First-principles data

Within r²SCAN, Ir on Hf's site in monoclinic HfO2 (P21/c) (net spin 1 μB at charge -4 and 0 μB at charge -5, in a metastable form at charge -4) (remark: it has rearranged away from the named sites; one charge is never the lowest (negative U); such values missed their lab check) is found to have a relaxation energy (charge -4, from the geometry of charge -5) of 1.12 eV, a Huang Rhys factor (charge -4, from the geometry of charge -5) of 51, an effective phonon energy (charge -4, along the -4/-5 configuration coordinate) of 18 meV, a relaxation energy (charge -5, from the geometry of charge -4) of 1.05 eV, a Huang Rhys factor (charge -5, from the geometry of charge -4) of 48 and an effective phonon energy (charge -5, along the -4/-5 configuration coordinate) of 17 meV.